Calculated properties

Task: estimate the r2SCAN+rVV10 result for NH2 on clean Ag(111) (not dissociated, surface concentration 0.87E14 cm-2).
Answer: surface distortion energy 0.09 eV, E(adsorbate in adsorbed geometry) − E(relaxed free adsorbate) 0.02 eV, interaction energy of adsorbate and substrate frozen in their adsorbed geometries -2.01 eV, adsorption energy contribution from nonlocal vdW correlation -0.16 eV, change in zero-point energy upon adsorption 0.16 eV and largest harmonic wavenumber of the adsorbed species 3553 cm-1